When cubic caesium germanium iodide is calculated with r2SCAN meta-GGA, the calculated band gap E_g is 0.57 eV. Experimentally, CsGeI3 (phase not stated) has a band gap of 1.63 eV (direct).

When a sheet of Ga4Se3S is calculated with DFT (PBEsol), the electron band mass is 0.20 m₀.